{"compound": "LiAgGa2S4", "space_group": "No. 121", "system": "(001)-plane biaxial strain: +2.4%", "method": "PBEsol+D3", "mh* (harmonic average over directions) [m_0]": 0.597}
{"compound": "InBN2", "space_group": "P3m1", "method": "WC", "mh* (harmonic average over directions) [m_0]": 0.372}
{"compound": "antimony selenide (Sb2Se3)", "space_group": "No. 62", "system": "uniaxial strain ∥ [010]: +1.5%", "method": "PBEsol+D3(BJ)", "mh* (harmonic average over directions) [m_0]": 0.384}
{"compound": "arsenic triselenide (As2Se3)", "space_group": "No. 12", "method": "revPBE+D3(BJ)", "mh* (harmonic average over directions) [m_0]": 0.199}
{"compound": "LaBiAl2O6", "space_group": "No. 155", "method": "PBE", "mh* (harmonic average over directions) [m_0]": 1.859}
{"compound": "ordered ScGa0.5Al0.5Se3", "space_group": "No. 8", "method": "mBJ", "mh* (harmonic average over directions) [m_0]": 1.167}
{"compound": "ordered LiTa0.5Nb0.5O3", "space_group": "No. 146", "system": "(11-20)-plane biaxial strain: +0.75%", "method": "PBE", "mh* (harmonic average over directions) [m_0]": 2.018}
{"compound": "hafnium nitride bromide (HfNBr)", "space_group": "No. 166", "system": "in the HfNCl lattice", "method": "PBE+D3(BJ)", "mh* (harmonic average over directions) [m_0]": 0.572}
{"compound": "hafnium germanate (HfGeO4)", "space_group": "No. 7", "method": "PBEsol", "remark": "doubtful", "mh* (harmonic average over directions) [m_0]": 3.140}
{"compound": "ordered Sn0.5Si0.5O2", "space_group": "No. 31", "system": "(001)-plane biaxial strain: +0.5%", "method": "PBE", "mh* (harmonic average over directions) [m_0]": 1.696, "E(ε) − E(0) [meV/atom]": 0.524, "average in-plane stress (tensile positive) [GPa]": 1.828}
{"compound": "YScGa2O6", "space_group": "P21/c", "method": "PBEsol", "mh* (harmonic average over directions) [m_0]": 1.136}
{"compound": "ScAlO3", "space_group": "R3c", "method": "PBEsol", "mh* (harmonic average over directions) [m_0]": 1.085}
{"compound": "Mg2TiGeO6", "space_group": "No. 146", "system": "under biaxial strain of -2.4% in the (10-10) plane, other dimensions fixed", "method": "PBE", "mh* (harmonic average over directions) [m_0]": 1.637, "E(ε) − E(0) [meV/atom]": 15.36, "average in-plane stress (tensile positive) [GPa]": -10.03}
{"compound": "Sn3ZrS4Se4", "space_group": "No. 164", "system": "in the Sn3GeS4Se4 lattice", "method": "rev-vdW-DF2", "mh* (harmonic average over directions) [m_0]": 0.526}
{"compound": "YAlN2", "space_group": "No. 156", "method": "r2SCAN", "mh* (harmonic average over directions) [m_0]": 1.729}
{"compound": "ordered In1.5Sc1.5BN4", "space_group": "No. 156", "method": "PBE", "mh* (harmonic average over directions) [m_0]": 0.478}
{"compound": "La2LuAl3O9", "space_group": "No. 65", "system": "at p = 3 GPa", "method": "PBE", "mh* (harmonic average over directions) [m_0]": 0.866}
{"compound": "SnCdS2", "system": "sheet, on the lattice of SnCdSe2", "method": "PBE", "mh* (harmonic average over directions) [m_0]": 0.670}
{"compound": "VSbO5", "space_group": "No. 38", "method": "LDA", "mh* (harmonic average over directions) [m_0]": 2.461}
{"compound": "tetragonal strontium tungstate", "system": "under biaxial strain of -4.5% in the (001) plane, other dimensions fixed", "method": "r2SCAN", "mh* (harmonic average over directions) [m_0]": 2.118, "E(ε) − E(0) [meV/atom]": 43.37, "average in-plane stress (tensile positive) [GPa]": -11.38}
{"compound": "ordered PbHf0.5Ti0.5O3", "space_group": "No. 25", "system": "(001)-plane biaxial strain: +1.6%", "method": "MS2", "remark": "doubtful", "mh* (harmonic average over directions) [m_0]": 0.560}
{"compound": "CaSnNCl", "space_group": "No. 160", "method": "PBEsol", "mh* (harmonic average over directions) [m_0]": 0.803}
{"compound": "Sc2InAlO6", "space_group": "R3", "method": "PBE", "mh* (harmonic average over directions) [m_0]": 1.676}
{"compound": "Zr3GeO8", "space_group": "No. 38", "method": "PBEsol", "remark": "doubtful", "mh* (harmonic average over directions) [m_0]": 1.635}